Computed values

Q: What does PBEsol give for CaAu4Ag2 [I4/mmm, tetragonal]?
A: The formation enthalpy is -0.3 eV per atom.

Task: estimate the PBEsol result for Ag5Pd5Sn2 [Pmmm, orthorhombic].
Answer: formation enthalpy -0.2 eV per atom

Q: What does MS1 give for ScInTeS5 [P1, triclinic] (remark: doubtful: it includes the strain energy of another functional's geometry)?
A: The formation enthalpy is -0.7 eV per atom.

Q: What does PBEsol give for Cr4Co8Sn3Si [R-3m, rhombohedral]?
A: The formation enthalpy is 0.0 eV per atom.

Q: What does SevenNet-0 (machine-learned potential) give for Ti5BSn3 [P63/mcm, hexagonal]?
A: The formation enthalpy is -0.6 eV per atom.

Task: estimate the r2SCAN result for In2HfC [P63/mmc, hexagonal].
Answer: formation enthalpy 0.7 eV per atom

Q: What does vdW-DF3-opt1 give for CrB-type YGe [Cmcm, orthorhombic]?
A: The formation enthalpy is -1.0 eV per atom.

Task: estimate the HSE06 result for ScPt2Ga [Cmcm, orthorhombic].
Answer: formation enthalpy -1.2 eV per atom

Q: What does r2SCAN give for AlAgMo2O8 [P-3m1]?
A: The formation enthalpy is -2.1 eV per atom.

Task: estimate the HSE06 result for Mg2BeCd3S6 [P3m1, trigonal].
Answer: formation enthalpy -1.0 eV per atom

Task: estimate the PBEsol result for BeCdSiO4 [I-4, tetragonal].
Answer: formation enthalpy -2.4 eV per atom

Task: estimate the optB88-vdW result for Cd2BO3F [R-3c] (remark: doubtful: it includes the strain energy of another functional's geometry).
Answer: formation enthalpy -1.9 eV per atom

Q: What does r2SCAN give for Mo4NbN4 [I4/m, tetragonal]?
A: The formation enthalpy is -0.5 eV per atom.

Q: What does HSE06 give for Fe6AlSi [P4/mmm, tetragonal] (remark: doubtful: it relaxed to a cell whose proportions differ from the given one's by over 8%)?
A: The formation enthalpy is -0.2 eV per atom.

Q: What does PBEsol give for TiRuAs2O8 [Amm2, orthorhombic]?
A: The formation enthalpy is -1.4 eV per atom.

Q: What does PBEsol give for BaAlCuS3 [Cmcm, orthorhombic]?
A: The formation enthalpy is -1.2 eV per atom.

Task: estimate the HSE06 result for Mn2HgS2Te [I-4m2, tetragonal] (remark: not the ground state; doubtful: it includes the strain energy of another functional's geometry).
Answer: formation enthalpy -0.6 eV per atom

Q: What does SCAN give for Co4AgIr [P4/mmm, tetragonal] (remark: doubtful: it includes the strain energy of another functional's geometry)?
A: The formation enthalpy is 0.1 eV per atom.

Task: estimate the PBEsol result for NbV5C4 [P4/m].
Answer: formation enthalpy -0.3 eV per atom

Task: estimate the PET-OMat-S (machine-learned potential) result for La2Ag4Al3Si [P-4m2, tetragonal].
Answer: formation enthalpy -0.4 eV per atom

Task: estimate the BEEF-vdW result for Ti2Cu4Ni2B [I4/mmm, tetragonal].
Answer: formation enthalpy 0.0 eV per atom

Q: What does GAM give for RhMn3Ag2 [Pm, monoclinic] (remark: doubtful: it includes the strain energy of another functional's geometry)?
A: The formation enthalpy is 0.1 eV per atom.

Q: What does N12 give for ordered Zr0.25Hf0.75Se2 [R-3m, rhombohedral] (remark: doubtful: it includes the strain energy of another functional's geometry)?
A: The formation enthalpy is -1.2 eV per atom.

Task: estimate the OFR2 result for Ru2PtNiSi4 [Amm2, orthorhombic] (remark: doubtful: it includes the strain energy of another functional's geometry).
Answer: formation enthalpy -0.5 eV per atom

Q: What does PET-OMat-S (machine-learned potential) give for Ag5Li4 [I4/mmm, tetragonal]?
A: The formation enthalpy is -0.1 eV per atom.

Q: What does r2SCAN+rVV10 give for IrTaO4 [P2/c, monoclinic] (remark: doubtful: it includes the strain energy of another functional's geometry)?
A: The formation enthalpy is -2.1 eV per atom.

Q: What does HSE06 give for TiNb6Ga [Amm2, orthorhombic] (remark: doubtful: it includes the strain energy of another functional's geometry)?
A: The formation enthalpy is -0.1 eV per atom.

Task: estimate the PBEsol result for MnFe4Pt2Ni [P2/m, monoclinic] (P2/m-ordered) (remark: doubtful: it relaxed to a cell whose proportions differ from the given one's by over 8%).
Answer: formation enthalpy 0.0 eV per atom

Task: estimate the PBEsol result for Mn2Rh4NiPd [Cmmm, orthorhombic].
Answer: formation enthalpy -0.1 eV per atom

Task: estimate the RPA@r2SCAN result for CuSiNS [R3m, rhombohedral].
Answer: formation enthalpy 0.5 eV per atom

Q: What does RPA@r2SCAN give for KPN2 [Fd-3m, cubic]?
A: The formation enthalpy is -0.5 eV per atom.

Task: estimate the r2SCAN+D3(BJ) result for SbSe2 [Pa-3].
Answer: formation enthalpy 0.0 eV per atom